Simulation summary

| Crystal | Symmetry | Method | Valence-band spin-splitting energy [meV] | Conduction-band spin splitting Δ$_{c}$ [meV] |
|---|---|---|---|---|
| Nb$_{2}$Sr$_{4}$O$_{9}$ | No. 1 | r²SCAN+SOC | 0.00 | 0.00 |